Simulation summary

rhombohedral O$_{3}$V$_{2}$, substitutional lead on the vanadium site, 1 out of 16
functional: r2SCAN
DOS within ~0.4 eV of E$_{F}$: 0.411 states/eV per atom
electron spin polarization in an energy window around E$_{F}$: 99.54 %
net spin magnetic moment per cell: 29 Bohr magnetons
maximum spin magnetic moment on a single atom: 1.724 Bohr magnetons

MoSe$_{8}$V$_{3}$ in Pm
functional: r2SCAN+rVV10
DOS within ~0.4 eV of E$_{F}$: 0.281 states/eV per atom
electron spin polarization in an energy window around E$_{F}$: -14.75 %
maximum spin magnetic moment on a single atom: 1.101 Bohr magnetons

Hf$_{6}$N$_{7}$Zr in C2/m, substitutional sulfur on the nitrogen site (site 3 of 4), 1 out of 21
functional: HSE03
DOS within ~0.4 eV of E$_{F}$: 0.281 states/eV per atom

ZrSc2Sn in P4/mmm
functional: rMS-RPBEl
DOS within ~0.4 eV of E$_{F}$: 1.315 states/eV per atom
ΔH$_{mix}$ relative to Sc$_{3}$Sn (Pm$\bar{3}$m) and Zr$_{3}$Sn (Pm$\bar{3}$m): 15.29 meV atom⁻¹

CoCuNiTi in Pmmm, substitutional zinc on the copper site, 1 out of 8
functional: PBEsol
DOS within ~0.4 eV of E$_{F}$: 0.576 states/eV per atom

Pd$_{5}$SiY in P4/mmm, substitutional gold on the palladium site (12-fold site), 1 out of 20
functional: AM05
DOS within ~0.4 eV of E$_{F}$: 0.188 states/eV per atom

PdS$_{6}$Ta$_{2}$ in C2/m, substitutional chlorine on the sulfur site (site 2 of 3), 1 out of 18
functional: HSE06+D3(BJ)
DOS within ~0.4 eV of E$_{F}$: 0.115 states/eV per atom

A-site-ordered perovskite Cu$_{3}$Fe$_{4}$LaO$_{12}$, neutral copper on the iron site, 40 atoms/cell
functional: r2SCAN
remark: doubtful: the cells may differ in a second way, such as a distortion that only some of them made, so their differences needn't come from the stated change
DOS within ~0.4 eV of E$_{F}$: 0.201 states/eV per atom
maximum spin magnetic moment on a single atom: 3.742 Bohr magnetons

AuCa$_{4}$Zn in P4/mmm
functional: vdW-DF-C09
DOS within ~0.4 eV of E$_{F}$: 0.760 states/eV per atom

MgNi$_{4}$Y in F$\bar{4}$3m
functional: HSE06
DOS within ~0.4 eV of E$_{F}$: 0.456 states/eV per atom

AgIn$_{3}$Pt$_{2}$Y$_{3}$ in P31m, neutral vacancy on the indium sublattice, 27 atoms/cell
functional: r2SCAN-L
DOS within ~0.4 eV of E$_{F}$: 0.535 states/eV per atom

In$_{4}$N$_{3}$P in P3m1, substitutional gallium on the indium site (site 2 of 4), 1 out of 16
functional: PBEsol
DOS within ~0.4 eV of E$_{F}$: 0.094 states/eV per atom

1T-TaS2 in P-3m1, Zr substituting for Ta, 11.1% Zr
functional: vdW-DF2
DOS within ~0.4 eV of E$_{F}$: 0.556 states/eV per atom

HfTe$_{4}$Ti in P2/m, substitutional tantalum on the hafnium site, 1 out of 4
functional: r2SCAN+rVV10
DOS within ~0.4 eV of E$_{F}$: 0.454 states/eV per atom

Ge$_{2}$NbSb$_{2}$Zr in P4mm, neutral niobium on the zirconium site, 24 atoms/cell
functional: r2SCAN
DOS within ~0.4 eV of E$_{F}$: 0.288 states/eV per atom

ScZr7 in Immm, neutral O interstitial, 24-atom cell
functional: HSE06
DOS within ~0.4 eV of E$_{F}$: 0.574 states/eV per atom

super-Cmcm InSb
functional: rMS-RPBEl
DOS within ~0.4 eV of E$_{F}$: 0.386 states/eV per atom

AsIrOY in P4/nmm, substitutional platinum on the iridium site, 1 out of 8
functional: HSE03
DOS within ~0.4 eV of E$_{F}$: 0.274 states/eV per atom

GaPt$_{12}$Y$_{3}$ in P4/mmm, neutral interstitial hydrogen, 32 atoms/cell
functional: r2SCAN
DOS within ~0.4 eV of E$_{F}$: 0.545 states/eV per atom

Cu$_{2}$GeSe$_{3}$ in P31m, neutral vacancy on the copper sublattice (site 2 of 2), 36 atoms/cell
functional: r2SCAN+SOC
DOS within ~0.4 eV of E$_{F}$: 0.405 states/eV per atom

As$_{4}$La$_{2}$MgPd$_{3}$ in P$\bar{4}$m2
functional: HSE06
DOS within ~0.4 eV of E$_{F}$: 0.274 states/eV per atom

CdCu$_{4}$Yb in F$\bar{4}$3m
functional: r2SCAN
remark: doubtful: the average over energy may be far from the value at the Fermi level itself, and can even change the other way
DOS within ~0.4 eV of E$_{F}$: 1.888 states/eV per atom

BaGeNi in Pnma
functional: LDA
DOS within ~0.4 eV of E$_{F}$: 0.626 states/eV per atom

InLaZn in P6$_{3}$mc, substitutional cadmium on the zinc site, 1 out of 8
functional: r2SCAN
DOS within ~0.4 eV of E$_{F}$: 0.253 states/eV per atom

Ag$_{3}$LiO$_{6}$Ru$_{2}$ in C2/m
functional: HSE06
DOS within ~0.4 eV of E$_{F}$: 0.003 states/eV per atom
maximum spin magnetic moment on a single atom: 1.369 Bohr magnetons

Zr6NbC7 in R-3m, neutral Zr vacancy (site 2 of 3), 42-atom cell
functional: rev-vdW-DF2
remark: doubtful: the cell's symmetry or starting geometry may have kept it from a lower structure
DOS within ~0.4 eV of E$_{F}$: 0.228 states/eV per atom

CsKPt2O4 in Pm, Rb substituting for Cs, 1 in 4
functional: PBEsol
remark: doubtful: it relaxed to a cell whose proportions differ from the given one's by over 8%
DOS within ~0.4 eV of E$_{F}$: 0.546 states/eV per atom

Au$_{2}$Ba$_{6}$PtZn in R3
functional: r2SCAN+SOC
DOS within ~0.4 eV of E$_{F}$: 0.787 states/eV per atom

Ru2Si in Pnma, Pb substituting for Ru (site 2 of 2), 1 in 16
functional: SG4
DOS within ~0.4 eV of E$_{F}$: 0.751 states/eV per atom

AsScTe in P4/nmm, substitutional silicon on the arsenic site, 1 out of 8
functional: optB86b-vdW
DOS within ~0.4 eV of E$_{F}$: 0.331 states/eV per atom

face-centered cubic Au, yttrium on a lattice site, 1 out of 27
functional: HSE06
DOS within ~0.4 eV of E$_{F}$: 0.278 states/eV per atom

Ca$_{3}$Ga$_{3}$Ge$_{2}$Rh in P$\bar{6}$2m, neutral vacancy on the germanium sublattice, 27 atoms/cell
functional: r2SCAN
DOS within ~0.4 eV of E$_{F}$: 0.443 states/eV per atom